Formula & Symmetry & Case & Method & Result \\
\hline
dimolybdenum carbide & Pbcn & scandium diffusing by the vacancy mechanism, on Mo's site, paired with a vacancy of Mo, axes a < c < b & r2SCAN & Bader charge of Sc (at the transition state) 1.55 e; magnetic moment of Sc (at the transition state) 0 μB; relaxation volume (at the transition state) 1.1 Å³; shortest Sc-C distance (at the transition state) 2.18 Å \\
N$_3$Ta$_4$ & I4/mmm & scandium dopant on a tantalum site, vacancy-ordered rock-salt structure, the lowest of the inequivalent sites & r2SCAN & Bader charge of Sc 1.66 e; magnetic moment of Sc 0 μB; relaxation volume 1.2 Å³; shortest Sc-N distance 2.19 Å \\
cubic scandia & Ia$\bar{3}$ & magnesium–magnesium complex (Mg$_{\mathrm{Sc}}$–Mg$_{\mathrm{Sc}}$), charge 0, on the Sc site with 6 O at 2.08 to 2.16 Å and the Sc site with 6 O at 2.12 Å & r2SCAN & Bader charge of Sc (one atom 3.6 Å from the defect's centre) 2.08 e; Bader charge of O (mean over 2 atoms 3.7 Å from the defect's centre) -1.42 e; Bader charge of O (one atom 3.9 Å from the defect's centre) -1.41 e; Bader charge of Sc (one atom 4.3 Å from the defect's centre) 2.07 e; Bader charge of Sc (one atom 4.5 Å from the defect's centre) 2.07 e \\
Nb & Im-3m & Sc on Nb's site at the top of the slip by 1/2[1-11] on (110) & r2SCAN & Bader charge of Sc (on the site nearest the fault plane) 1.27 e; distance from Sc to its nearest atom (on the site nearest the fault plane) 2.908 Å; Bader charge of Sc (far from the fault) 1.29 e; distance from Sc to its nearest atom (far from the fault) 2.937 Å; relaxation volume (far from the fault) 3.9 Å³ \\